Calculated properties

Compound	Symmetry	Theory	Remark	Result
Zn6PdRh	#69	DFT-r2SCAN	-	width of hyperbolic range 0.00 eV; mean interband ε2 from 800 to 2500 nm 44
La4P3Se	#65	r²SCAN+rVV10	metallic, and in good metals electrons carry most of the heat	bulk over shear modulus 1.67; longitudinal sound speed 5.09 km/s; transverse sound speed 2.94 km/s; mean sound speed 3.26 km/s; Debye temperature 321 K; minimum lattice thermal conductivity 0.67 W/(m K)
SnCo3Mg2	#166	DFT-r2SCAN	metallic, and in good metals electrons carry most of the heat	bulk over shear modulus 1.70; longitudinal sound speed 5.50 km/s; transverse sound speed 3.15 km/s; mean sound speed 3.50 km/s; Debye temperature 418 K; minimum lattice thermal conductivity 1.1 W/(m K)
CdI2-type TiCl2	P-3m1	r²SCAN+U+rVV10	-	quadrupole coupling size (Cl) 1.77 MHz; highest NQR line (Cl) 0.941 MHz
NH4CuWSe4	P1	r²SCAN+rVV10	-	mean Bader basin volume (N) 15.6 Å³; mean Bader basin volume (H) 3.3 Å³; mean Bader basin volume (Cu) 14.1 Å³; mean Bader basin volume (W) 16.4 Å³; mean Bader basin volume (Se) 32.8 Å³
Ni3AsSe	#26	DFT-r2SCAN	-	field gradient Vzz (As) 11.2 ×10²¹ V/m²; field gradient's asymmetry (As) 0.29; quadrupole coupling size (As) 83.9 MHz; highest NQR line (As) 42.6 MHz; field gradient Vzz (Se) -4.79 ×10²¹ V/m²; field gradient's asymmetry (Se) 0.51
Ba5SrAu4	C2/m	DFT-r2SCAN	-	shear modulus 9.2 GPa; Young's modulus 23.8 GPa; Poisson ratio 0.30; density 6.00 g/cm³; hydrostatic bulk modulus 19.3 GPa; universal anisotropy index 0.56
C12H32S2Si4	#2	DFT-HSE06	-	calculated least direct gap 5.16 eV; calculated band gap with spin-orbit coupling 4.95 eV